DFT results

We ran DFT (r2SCAN) on SrTa2O6 [C2/m] and found that its distance from tantalum to the closest atom in its first coordination shell is 1.818 angstrom and its longest Ta–neighbour distance in the first coordination sphere is 2.222 angstrom. We ran DFT (r2SCAN) on Ti$_2$TaW$_5$ [C2/m] and found that its distance from tantalum to the closest atom in its first coordination shell is 2.721 angstrom and its longest Ta–neighbour distance in the first coordination sphere is 2.764 angstrom.